FrLi3S2 in P-3m1; r²SCAN+SOC; CBM effective mass: 0.41 mₑ
LuNbS2O2 in C2; optB86b-vdW (remark: doubtful: it includes the strain energy of another functional's geometry); mixing energy relative to LuNbO₄ and LuNbS₄ in the C2/c structure: 144.8 meV atom⁻¹